Calculated properties

compound  system  functional  remark  result
hydroxylated α-Al2O3(1-102), with 4.1 terminal OH and 4.1 bridging OH per nm²  etch step *Al + *OH + HI(g) → *Al-I + H2O(g) (HI turning OH into H2O), 1.22 nm² cell  r2SCAN+rVV10  not checked against measurements; a better way to the gas may need less  desorption energy of the gaseous product 1.53 eV
amorphous InGaZnO4 with 6.9 OH/nm²  band of the antisymmetric Si-H stretch of SiH2 bonded to two O (one mode per cell) at the reacting site after the step O-SiH2(NEt2)* + H2O → O-SiH2(OH)* + HNEt2 (earlier: SiH2(NEt2)2 binds at O-H and loses NEt2 as HNEt2), 1.2 nm² surface cell  DFT-PBEsol  not checked against measurements; one small patch, and a learned potential made the glass; the product may have lower forms; rough, from few k-points  infrared intensity (per cell, summed over both in-plane directions) 46 km/mol
non-crystalline In-Zn oxide of metal composition In:Zn = 5:1  In atom (bonded to 6 O at 2.05 to 2.39 Å), melt-quench model no. 6, without defects  DFT-r2SCAN  such values missed their lab check, which had only other elements; a learned potential made the glass  quadrupole coupling C_Q of ¹¹⁵In -156 MHz; field-gradient asymmetry η 0.11
hydroxylated monoclinic HfO2(-111) surface (2.3 terminal OH/nm², 2.3 bridging OH/nm²)  surface O atom (bonded to Hf, and to Sn of the adsorbate; accepting an H bond from O; level with the adsorbate-free surface's top heavy atom) beside the adsorbed product of the step O-Sn(NMe2)3* + H2O → O-Sn(NMe2)2(OH)* + HNMe2 (earlier: Sn(NMe2)4 binds at O-H and loses NMe2 as HNMe2), adsorbate coverage of 0.76 per nm²  HSE06 ΔSCF on r2SCAN+rVV10 geometries  its lab check passed, but had no case like this; the product may have lower forms  core-level O 1s binding energy (from the vacuum level of the adsorbate-free surface, calibrated to one measured line) 534.91 eV; core-level O 1s binding-energy shift (relative to the substrate's own line) -0.28 eV